Simulation summary

Ru(C2H5)F4* on Ru(0001) by r²SCAN+rVV10//rev-vdW-DF2 (remark: the same calculation in rev-vdW-DF2 missed its lab check) → formation energy referenced to solid Ru and gas-phase CH4, HF and H2 0.17 eV
CHCHCH* on Rh(211) by optB88-vdW//rev-vdW-DF2 (remark: the same calculation in rev-vdW-DF2 missed its lab check) → formation energy w.r.t. CH4(g) + H2(g) 2.44 eV
one F atom replacing one O atom in a-InGaZnO4 at a reduced density of 5.24 g/cm³, EF = EC, μ = ½E(F2) and ½E(O2), site with original d(O–Ga) = 1.83 Å, d(O–Zn) = 1.98 Å, d(O–In) = 2.05 Å by HISS (remark: a learned potential made the glass; not checked against measurements; one site in one model; includes a lasting rearrangement of the glass) → formation energy in charge state -1 -0.55 eV
atomic O adsorbed on Mo(110) precovered with 1.7 PhEt per nm², 1.75 nm² cell, PhEt: ethylbenzene by r²SCAN+rVV10//rev-vdW-DF2 (remark: the same calculation in rev-vdW-DF2 missed its lab check on clean surfaces; the search may have missed a lower arrangement of the layer) → formation energy w.r.t. H2O(g) + H2(g) -1.98 eV
CCHCHC(C)CC* on Ir(211) by r²SCAN+rVV10//rev-vdW-DF2 (remark: the same calculation in rev-vdW-DF2 missed its lab check) → formation energy w.r.t. CH4(g) + H2(g) 8.77 eV